Computed values

a tetragonal RhNiAs(100) slab (#129) (t_film = 12.4 Å) was studied in r2SCAN, where its calculated VBM–CBM gap equals 0.0 eV.

The (11-20) surface of InAl2P3 (P3m1) (4.0 Å film) was studied in PBE, where its calculated VBM–CBM gap equals 2.2 eV.

a zinc-blende gallium phosphide(110) slab (t_film = 3.8 Å) was studied in PBE+D3, where its calculated VBM–CBM gap equals 1.8 eV. When bulk GaP (F-43m) is measured, the band gap is 2.24 eV (300 K).

Within HSE06+D3(BJ), rock-salt sodium fluoride is found to have a calculated VBM–CBM gap of 8.5 eV. In experiments on it, the band gap is 11.9 eV.

Within PBE, a trigonal RuCo2(0001) slab (#164) (t_film = 18.7 Å) is found to have a calculated VBM–CBM gap of 0.0 eV.

Within r2SCAN, a tetragonal ordered Ti0.5Zr0.5N(110) slab (#123) (t_film = 11.0 Å) is found to have a calculated VBM–CBM gap of 0.0 eV.

Within HSE06@PBE, rhombohedral NaNbN2 (#166) is found to have a calculated VBM–CBM gap of 2.1 eV.

Within PBE+D3(BJ), a sheet of TlGaGe2Te2 (R3m) (1 layer) is found to have a calculated VBM–CBM gap of 0.0 eV.

Within HSE06@PBE, the (110) surface of NbN (I41md) (7.2 Å film) is found to have a calculated VBM–CBM gap of 0.5 eV. Experiment gives bulk NbN (δ, cubic, Fm-3m) a band gap of 0 eV (a metal, no gap).

Within HSE06@PBE, monoclinic ordered Ge0.75Si0.25O2 (#5) is found to have a calculated VBM–CBM gap of 5.8 eV.

The (11-20) surface of rhombohedral GeS (germanium monosulfide) (#160) (t_film = 11.3 Å) was studied in PBEsol, where its calculated VBM–CBM gap equals 0.7 eV. Experiment gives bulk GeS (phase not stated) a band gap of 1.65 eV (direct).

Within PBEsol, a rhombohedral ZnSiSb2(11-20) slab (#160) (t_film = 6.4 Å) is found to have a calculated VBM–CBM gap of 0.0 eV.